r2SCAN+rVV10 predicts that the reaction PH3(g) → PH2* + H* (dissociative adsorption) at two neighbouring top atoms (bare C and bare C) on otherwise H-covered diamond(111) (0.88 nm² cell) (remark: this method missed its lab check on barriers; a spin crossing wasn't calculated; a structure isn't fully relaxed; its electronic state is in doubt) has a transition-state energy (relative to the separated reactants) of -0.24 eV.
r2SCAN on r2SCAN+rVV10 geometries gives the reaction Si-O + NH3 → Si-NH2 + H-O of one molecule with one Si-O bond in Hf2Si2O5N2 (amorphous) (at one Si–O bond, 1.59 Å long, picked to give a low transition state, the attacked Si bound to 3 O and 1 N and the leaving O bound to 1 Si and 1 Hf at 132° to the bond) (remark: barely checked against measurements; a learned potential made the glass; other bonds change too; probably about 0.2 eV too low, to judge by coupled cluster on molecules; the search is unsure in glasses with a metal; the highest of 3 saddles) a transition-state energy (relative to the free gas and the empty glass) of 0.79 eV.
rev-vdW-DF2 on r2SCAN+rVV10 geometries predicts that the reaction Ge-Se + CH3OH → Ge-OCH3 + H-Se of one molecule with one Ge-Se bond in GeSe (amorphous) (at one 2.58 Å bond picked as typical, with the attacked Ge bonded to 2 Se and 1 Ge, and the leaving Se to 3 Ge at angles of 92° and 93° to the bond) (remark: barely checked against measurements; a learned potential made the glass; other bonds change too; probably about 0.2 eV too low, to judge by coupled cluster on molecules; includes a lasting rearrangement of the glass) has a transition-state energy (relative to the free gas and the empty glass) of 1.78 eV.
HSE06-D3(BJ)//r2SCAN+rVV10 with a ωB97M-V cluster correction predicts that the etch step (*O)SiF(CH3)2 + HF(g) + NH3(g) → *OH + NH3(g) + SiF2(CH3)2(g) (HF breaking the last Si-O back bond, with NH3 as the proton's relay) on (101) surface of α-cristobalite SiO2 with a single-silanol density of 4.9 nm⁻² (simulation box with 1.63 nm² in-plane area) (remark: r2SCAN+rVV10 missed its lab check on barriers; a barrierless path may exist; a higher saddle may lie on the way) has a transition-state energy (relative to the separated reactants) of -0.71 eV and a reverse barrier (from the adsorbed products) of 0.37 eV.
r2SCAN+rVV10 predicts that the reaction La-O + H2 → La-H + H-O of one molecule with one La-O bond in La2O3 (amorphous) (one scissile bond of 2.44 Å picked for a low-energy TS, attacked La centre bearing 6 O, departing O bearing 4 La at 90°, 119° and 137° to the scissile bond) (remark: barely checked against measurements; a learned potential made the glass; probably about 0.2 eV too low, to judge by coupled cluster on molecules; the search is unsure in glasses with a metal; the attacked bond doesn't fully break) has a transition-state energy (relative to the free gas and the empty glass) of 0.11 eV and an activation barrier (from the molecule's lowest state beside the bond) of 0.10 eV.
PBE0-D3(BJ) on r2SCAN+rVV10 geometries gives the reaction Si-N + H2S → Si-SH + H-N of one molecule with one Si-N bond in amorphous SiOCN containing 11 atomic percent hydrogen (modeled as Si40O40N18C10H14) (one site selected as typical, initial bond length 1.81 Å, attacked Si linked to 2 O and 2 N, leaving-group N to 3 Si at 106° and 127° to the bond being broken) (remark: barely checked against measurements; the glass is a bond-switching model; probably about 0.2 eV too low, to judge by coupled cluster on molecules) a transition-state energy (relative to the free gas and the empty glass) of 2.00 eV and an activation barrier (from the molecule's lowest state beside the bond) of 2.45 eV.
RPBE//r2SCAN+rVV10 gives the etch step (*Ge)(*GeH)2GeH + Br(g) → (*Ge)(*GeH)2Ge• + HBr(g) (Br• taking H) on Ge(110) with a single hydrogen atom chemisorbed on each first-layer germanium atom (simulation box with 1.36 nm² in-plane area) (remark: r2SCAN+rVV10 missed its lab check on barriers; a barrierless path may exist; a higher saddle may lie on the way; a lower path may exist; other bonds change too; semilocal DFT tends to lower or remove radicals' barriers; the etchant has already bound at the start; the saddle covers only a later part of the step; the saddle may be that of another motion; without the halogen atom's spin-orbit coupling) a transition-state energy (relative to the separated reactants) of -0.54 eV.
rev-vdW-DF2 on r2SCAN+rVV10 geometries predicts that the reaction Ta-O + HCl → Ta-Cl + H-O of one molecule with one Ta-O bond in Ta2O5 (amorphous) (for one 1.89 Å Ta–O bond chosen for its low-energy transition state, attacked Ta coordinated by 5 O, leaving O by 2 Ta, Ta–O–Ta angle 160°) (remark: barely checked against measurements; a learned potential made the glass; probably about 0.2 eV too low, to judge by coupled cluster on molecules; the search is unsure in glasses with a metal; the attacked bond doesn't fully break; a higher saddle may lie on the way) has a transition-state energy (relative to the free gas and the empty glass) of 0.46 eV and an activation barrier (from the molecule's lowest state beside the bond) of 0.27 eV.
PBE0-D3(BJ) on r2SCAN+rVV10 geometries gives the reaction W-O + H2S → W-SH + H-O of one molecule with one W-O bond in amorphous WO3 (at one 1.93 Å bond picked as typical, with the attacked W bonded to 6 O, and the leaving O to 2 W at an angle of 109° to the bond) (remark: barely checked against measurements; a learned potential made the glass; its cells are open ones, with large voids; probably about 0.2 eV too low, to judge by coupled cluster on molecules; the search is unsure in glasses with a metal; the attacked bond doesn't fully break; a higher saddle may lie on the way) a transition-state energy (relative to the free gas and the empty glass) of 0.71 eV and an activation barrier (from the molecule's lowest state beside the bond) of 1.26 eV.
PBE0-D3(BJ) on r2SCAN+rVV10 geometries predicts that the reaction Al-O + H2 → Al-H + H-O of one molecule with one Al-O bond in LaAlO3 (amorphous) (one reaction site chosen for a low transition state: 1.76 Å bond, attacked Al 4-fold coordinated by O, leaving O linked to 1 Al and 3 La, making angles of 84°, 123° and 131° with the bond) (remark: barely checked against measurements; a learned potential made the glass; other bonds change too; probably about 0.2 eV too low, to judge by coupled cluster on molecules; the search is unsure in glasses with a metal; the attacked bond doesn't fully break; a higher saddle may lie on the way) has a transition-state energy (relative to the free gas and the empty glass) of 0.92 eV.
r2SCAN+rVV10 gives the reaction Si-N + HBr → Si-Br + H-N of one molecule with one Si-N bond in amorphous Si4O5N2 (at one 1.73 Å bond picked as typical, with the attacked Si bonded to 3 O and 1 N, and the leaving N to 3 Si at angles of 111° and 117° to the bond) (remark: barely checked against measurements; a learned potential made the glass; probably about 0.2 eV too low, to judge by coupled cluster on molecules; the highest of 2 saddles; the attacked bond doesn't fully break) a transition-state energy (relative to the free gas and the empty glass) of 1.97 eV and an activation barrier (from the molecule's lowest state beside the bond) of 2.40 eV.
RPBE//r2SCAN+rVV10 predicts that the reaction NH3(g) → NH2* + H* (dissociative adsorption; NH2 goes to the B atom and H to the N atom) at two bonded surface atoms (bare B and bare N) on clean GaN(10-10) (1.32 nm² cell) (remark: r2SCAN+rVV10 missed its lab check on barriers; a higher saddle may lie on the way) has a transition-state energy (relative to the separated reactants) of 0.64 eV and a reverse barrier of 1.22 eV.
r2SCAN on r2SCAN+rVV10 geometries gives the reaction Si-C + HCl → Si-Cl + H-C of one molecule with one Si-C bond in hydrogenated amorphous silicon carbide (a-SiC:H, 42 at.% H, Si40C44H60 cell) (single Si–C bond (1.88 Å) chosen for a low TS energy, attacked Si with 3 C and 1 Si neighbours, leaving C with 2 H and 2 Si neighbours at angles of 111°, 111° and 112° to the bond) (remark: barely checked against measurements; the glass is a bond-switching model; probably about 0.2 eV too low, to judge by coupled cluster on molecules) a transition-state energy (relative to the free gas and the empty glass) of 0.98 eV and an activation barrier (from the molecule's lowest state beside the bond) of 1.04 eV.
rev-vdW-DF2 on r2SCAN+rVV10 geometries predicts that the reaction Ge-O + CH3OH → Ge-OCH3 + H-O of one molecule with one Ge-O bond in GeO2 (amorphous) (for one 1.75 Å Ge–O bond chosen for its low-energy transition state, attacked Ge coordinated by 4 O, leaving O by 2 Ge, Ge–O–Ge angle 113°) (remark: barely checked against measurements; a learned potential made the glass; probably about 0.2 eV too low, to judge by coupled cluster on molecules; the attacked bond doesn't fully break) has a transition-state energy (relative to the free gas and the empty glass) of -0.26 eV and an activation barrier (from the molecule's lowest state beside the bond) of 0.47 eV.
rev-vdW-DF2//r2SCAN+rVV10 gives the reaction MoO2Cl2 → MoO2Cl* + Cl* (dissociative adsorption) on (2×1) oxygen-covered Mo(110) surface at half-monolayer coverage in threefold sites (slab model with a 1.12 nm² lateral cell) (remark: r2SCAN+rVV10 missed its lab check on barriers; a lower path may exist; its electronic state is in doubt; other bonds change too; the path was followed in a higher electronic state) a transition-state energy (relative to the separated reactants) of -1.70 eV and a reverse barrier of 0.44 eV.
rev-vdW-DF2//r2SCAN+rVV10 gives the etch step (*Si)2(*SiH)Si(NH2) + HCl(g) → (*Si)2SiCl(NH2) + *SiH2 (HCl breaking the Si-Si dimer bond) on (2×1)-reconstructed Si(100) surface with one NH2/H pair on every dimer and all NH2 on the same side of the row (simulation box with 1.18 nm² in-plane area) (remark: r2SCAN+rVV10 missed its lab check on barriers; a higher saddle may lie on the way) a transition-state energy (relative to the separated reactants) of 0.48 eV and a reverse barrier of 1.50 eV.
r2SCAN+rVV10 predicts that the reaction Si-O + HCl → Si-Cl + H-O of one molecule with one Si-O bond in amorphous SiO_x (x = 1.5) in a supercell of composition Si44O66 (lowest among the bonds of this kind examined) (remark: barely checked against measurements; the glass is a bond-switching model; probably about 0.2 eV too low, to judge by coupled cluster on molecules) has a transition-state energy (relative to the free gas and the empty glass) of 0.23 eV.
rev-vdW-DF2//r2SCAN+rVV10 predicts that the reaction O-H* + MgCp2 → O-Mg(C5H5)* + CpH (first ligand exchange) on monoclinic ZrO2(-111), hydroxylated with 2.3 nm⁻² terminal OH, 2.3 nm⁻² bridging OH and 2.3 nm⁻² H2O (slab model with a 1.33 nm² lateral cell) (remark: r2SCAN+rVV10 missed its lab check on barriers; a higher saddle may lie on the way) has a transition-state energy (relative to the separated reactants) of -0.78 eV and a reverse barrier (from the adsorbed products) of 0.72 eV.
r2SCAN on r2SCAN+rVV10 geometries gives the reaction Si-O + H2S → Si-SH + H-O of one molecule with one Si-O bond in HfSiO4 (amorphous) (single typical site: bond length 1.62 Å, Si under attack with 4 O neighbors, departing O with 2 Si neighbors and a bond angle of 138°) (remark: barely checked against measurements; a learned potential made the glass; probably about 0.2 eV too low, to judge by coupled cluster on molecules; the search is unsure in glasses with a metal) a transition-state energy (relative to the free gas and the empty glass) of 2.91 eV and an activation barrier (from the molecule's lowest state beside the bond) of 2.52 eV.
PBE0-D3(BJ) on r2SCAN+rVV10 geometries gives the reaction Y-O + NH3 → Y-NH2 + H-O of one molecule with one Y-O bond in Y2Si2O7 (amorphous) (at one 2.39 Å bond chosen for a low-lying TS, where the attacked Y has 8 O neighbors and the leaving O has 1 Si and 2 Y, at 92° and 112° to the bond) (remark: barely checked against measurements; a learned potential made the glass; other bonds change too; probably about 0.2 eV too low, to judge by coupled cluster on molecules; the search is unsure in glasses with a metal) a transition-state energy (relative to the free gas and the empty glass) of 0.15 eV and an activation barrier (from the molecule's lowest state beside the bond) of 0.53 eV.
PBE0-D3(BJ) on r2SCAN+rVV10 geometries predicts that the reaction Ti-O + CH3OH → Ti-OCH3 + H-O of one molecule with one Ti-O bond in TiO2 (amorphous) (scission of a representative 1.96 Å bond, with 6 O around the attacked titanium and 3 Ti around the leaving oxygen, whose other bonds lie 99° and 102° from it) (remark: barely checked against measurements; a learned potential made the glass; other bonds change too; probably about 0.2 eV too low, to judge by coupled cluster on molecules; the search is unsure in glasses with a metal; the attacked bond doesn't fully break) has a transition-state energy (relative to the free gas and the empty glass) of 3.85 eV.
PBE0-D3(BJ) on r2SCAN+rVV10 geometries gives the reaction Si-O + HCl → Si-Cl + H-O of one molecule with one Si-O bond in borosilicate glass with four B to 15 Si (modelled as Si30B8O72) (at one 1.62 Å bond picked for a low transition state, with the attacked Si bonded to 4 O, and the leaving O to 1 B and 1 Si at an angle of 136° to the bond) (remark: barely checked against measurements; the glass is a bond-switching model; probably about 0.2 eV too low, to judge by coupled cluster on molecules) a transition-state energy (relative to the free gas and the empty glass) of 0.78 eV and an activation barrier (from the molecule's lowest state beside the bond) of 1.07 eV.
PBE0-D3(BJ) on r2SCAN+rVV10 geometries predicts that the reaction Si-O + H2 → Si-H + H-O of one molecule with one Si-O bond in amorphous Al2SiO5 (lowest found in a search over such bonds) (remark: barely checked against measurements; a learned potential made the glass; probably about 0.2 eV too low, to judge by coupled cluster on molecules; the search is unsure in glasses with a metal; the attacked bond doesn't fully break) has a transition-state energy (relative to the free gas and the empty glass) of 1.42 eV.
r2SCAN+rVV10 gives the reaction Zn-O + H2O → Zn-OH + H-O of one molecule with one Zn-O bond in ZnSnO3 (amorphous) (for one 1.99 Å bond chosen as representative, with 4 O around the Zn under attack and 4 Zn around the leaving O, at 90°, 109° and 113° to the bond) (remark: barely checked against measurements; a learned potential made the glass; other bonds change too; probably about 0.2 eV too low, to judge by coupled cluster on molecules; the search is unsure in glasses with a metal; the energy may include a settling of the glass) a transition-state energy (relative to the free gas and the empty glass) of 1.64 eV.
r2SCAN on r2SCAN+rVV10 geometries gives the reaction Se-Se + HCl → Se-Cl + H-Se of one molecule with one Se-Se bond in GeSe2 (amorphous) (at one 2.34 Å bond picked for a low transition state and for a low product, with the attacked Se bonded to 1 Se and 1 Ge, and the leaving Se to 1 Se and 1 Ge at an angle of 101° to the bond) (remark: barely checked against measurements; a learned potential made the glass; other bonds change too; probably about 0.2 eV too low, to judge by coupled cluster on molecules; the highest of 2 saddles; the attacked bond doesn't fully break; counted from a lower form of the glass) a transition-state energy (relative to the free gas and the empty glass) of 1.22 eV.
rev-vdW-DF2 on r2SCAN+rVV10 geometries predicts that the reaction S-S + CH3OH → S-OCH3 + H-S of one molecule with one S-S bond in GeS2 (amorphous) (mean from a sample of 3 typical bonds) (remark: barely checked against measurements; a learned potential made the glass; probably about 0.2 eV too low, to judge by coupled cluster on molecules) has a transition-state energy (relative to the free gas and the empty glass) of 2.26 eV and an activation barrier (from the molecule's lowest state beside the bond) of 2.58 eV.
r2SCAN on r2SCAN+rVV10 geometries predicts that the reaction La-O + CH3OH → La-OCH3 + H-O of one molecule with one La-O bond in La2Si2O7 (amorphous) (at one 2.36 Å bond chosen for a low-lying TS, where the attacked La has 6 O neighbors and the leaving O has 1 Si and 2 La, at 101° and 165° to the bond) (remark: barely checked against measurements; a learned potential made the glass; other bonds change too; probably about 0.2 eV too low, to judge by coupled cluster on molecules; the search is unsure in glasses with a metal) has a transition-state energy (relative to the free gas and the empty glass) of -0.11 eV and an activation barrier (from the molecule's lowest state beside the bond) of 0.43 eV.
HSE06-D3(BJ)//r2SCAN+rVV10 gives the reaction Si2H6(g) → SiH3* + SiH3* (dissociative adsorption; SiH3 goes to the In adatom and SiH3 to the In rest atom) at an adatom and the nearest rest atom (bare In and bare In) on clean InN(0001)-(2×2) surface with In adatoms (slab model with a 1.30 nm² lateral cell) (remark: r2SCAN+rVV10 missed its lab check on barriers; a lower path may exist; its electronic state is in doubt) a transition-state energy (relative to the separated reactants) of 0.28 eV and a reverse barrier of 1.45 eV.
rev-vdW-DF2 on r2SCAN+rVV10 geometries gives the reaction Si-C + CH3OH → Si-OCH3 + H-C of one molecule with one Si-C bond in amorphous organosilicate dielectric (SiCOH) with a CH2 bridge fraction of 0.25 (model composition Si32C16O48H32) (site selected as typical, Si–C distance 1.88 Å, first shell of 2 O and 2 C for the attacked Si, 2 H and 2 Si for the leaving C, Si–C–neighbor angles 107°, 108°, 118°) (remark: barely checked against measurements; the glass is a bond-switching model; probably about 0.2 eV too low, to judge by coupled cluster on molecules) a transition-state energy (relative to the free gas and the empty glass) of 1.83 eV and an activation barrier (from the molecule's lowest state beside the bond) of 2.39 eV.
r2SCAN+rVV10 gives the reaction Al-O + H2 → Al-H + H-O of one molecule with one Al-O bond in Zr2Al2O7 (amorphous) (one representative site: d(Al–O) = 1.73 Å, attacked Al neighbors 4 O, leaving O neighbors 2 Al + 1 Zr, ∠Al–O–X = 117°, 130° from this bond) (remark: barely checked against measurements; a learned potential made the glass; other bonds change too; probably about 0.2 eV too low, to judge by coupled cluster on molecules; the search is unsure in glasses with a metal; the attacked bond doesn't fully break) a transition-state energy (relative to the free gas and the empty glass) of 2.25 eV.
r2SCAN+rVV10 gives the reaction B-O + HBr → B-Br + H-O of one molecule with one B-O bond in B- and P-doped silica glass with B:P:Si = 3:2:14 (simulated as Si28B6P4O75) (single representative site, bond length 1.36 Å, bond angle 137° at the leaving O, nearest neighbors 3 O for the attacked B and 1 B and 1 Si for the leaving O) (remark: barely checked against measurements; the glass is a bond-switching model; probably about 0.2 eV too low, to judge by coupled cluster on molecules; the attacked bond doesn't fully break) a transition-state energy (relative to the free gas and the empty glass) of 1.16 eV and an activation barrier (from the molecule's lowest state beside the bond) of 1.04 eV.
RPBE//r2SCAN+rVV10 gives the etch step (*N)2SiF2 + Cl(g) → (*N)SiClF2 + *N• (Cl• breaking the Si-N back bond, from the Si side; once the site has reacted with 1 HF) on amorphous Si3N4 with 4.3 F and 4.3 NH per nm² (starting geometry around one Si atom: Si-F bonds of 1.58 and 1.58 Å, Si-N bonds of 1.73 and 1.74 Å, in a cell of 1.16 nm²) (remark: r2SCAN+rVV10 missed its lab check on barriers; a barrierless path may exist; a higher saddle may lie on the way; a lower path may exist; any barrier to the etchant's arrival is left out; its edge-sharing tetrahedra may be unusually reactive; one patch of a glass that a learned potential made; one site of one small amorphous model; semilocal DFT tends to lower or remove radicals' barriers; the saddle covers only a later part of the step; the surface is metastable, as it has a lower form; without the halogen atom's spin-orbit coupling) a transition-state energy (relative to the separated reactants) of 0.28 eV.